Within LDA, Ti$_2$ZrHfS$_8$ (P2) (remark: doubtful: it includes the strain energy of another functional's geometry) is found to have a formation energy referenced to the P21212 phases of ZrTiS$_4$ and HfTiS$_4$ of 0.108 meV per atom.